binary-encounter-Bethe (BEB) theory on Hartree-Fock orbitals with an ωB97M-V threshold run on gaseous Cd(OH), name: hydroxocadmium (remark: not checked against measurements) finished: electron-impact total ionization cross section (TICS) at 70 eV = 6.16 Å², electron-impact total ionization cross section (TICS) at 100 eV = 6.20 Å², electron-impact total ionization cross section (TICS) at 200 eV = 5.31 Å², electron-impact total ionization cross section (TICS) at 500 eV = 3.38 Å², electron-impact total ionization cross section (TICS) at 1000 eV = 2.13 Å²
r²SCAN+rVV10//rev-vdW-DF2 run on formation of MoNBr2* and H* from Mo(NH)Br2* on the Mo/N-terminated β-Mo2N(001) slab (remark: the same calculation in rev-vdW-DF2 missed its lab check; a lower path, on which other bonds change too, may exist) finished: forward activation barrier from the adsorbed reactant = 1.34 eV
ωB97M-V with measured sublimation enthalpies run on reaction MoI4(g) + 4/3 NH3(g) → Mo(s) + 2/3 N2(g) + 4 HI(g) (remark: this method missed its lab check) finished: change in enthalpy on reaction, ΔH, at 298 K = 0.41 eV
CCSD(T)//ωB97X-D3(BJ) run on gaseous Ru(CO)(PF3), name: carbonyl(trifluorophosphine)ruthenium (remark: not checked against measurements) finished: negative-ion vertical detachment energy = 2.53 eV
one-shot HSE06 on r²SCAN+rVV10 orbitals and geometries run on m-HfO2 (-101) slab in vacuum (P21/c, 8 cation layers), added O coverage of 3 per 35 Å² on each face, bound as peroxide (remark: not checked against measurements) finished: E_surf (mean of both faces, relative to the crystal and free O2 at 0 K) = 2.34 J m⁻², formation energy relative to monoclinic P21/c bulk and gas-phase O2 at 0 K = 634.4 meV per cation, surface peroxide formation energy E_f per extra O atom (bare slab reference, O2 reservoir, negative if favorable) = 0.629 eV, ionization energy shift with respect to the bare film (referenced to the bulk band edge, average of both faces) = 1.41 eV
HSE06-D3(BJ)//r²SCAN+rVV10 run on otherwise clean Si(001)-2×1, strained by −3.0% in its plane, reaction H* + H* → H2(g) (recombinative desorption) at neighbouring atoms of two dimers in one row (Si-H and Si-H), 2.22 nm² cell (remark: r2SCAN+rVV10 missed its lab check on barriers; a state with two lone dangling bonds may have a lower, spin-polarized form) finished: E_act = 1.96 eV, activation energy of the reverse reaction starting from the adsorbed products = 0.35 eV
PBE0-D3(BJ) on r²SCAN+rVV10 geometries run on FSG dielectric (SiOF) with [F] = 7 at.% (Si36F8O68), reaction Si-O + NH3 → Si-NH2 + H-O of one molecule with one Si-O bond, one typical bond, r = 1.62 Å, θ(Si–O–Si) = 150°, nearest neighbors of attacked Si: 4 O, of leaving O: 2 Si (remark: the same calculation in r2SCAN+rVV10 missed its lab check on reaction energies; the glass is a bond-switching model) finished: ΔEr with respect to the isolated gas molecule and the empty glass host (exothermic if < 0) = 0.75 eV
optB86b-vdW on r²SCAN geometries run on TaC (Fm-3m), Mo migration by the vacancy mechanism, on Ta's site, paired with a vacancy of Ta (remark: not checked against measurements) finished: impurity–vacancy binding energy (positive if attractive) = 0.11 eV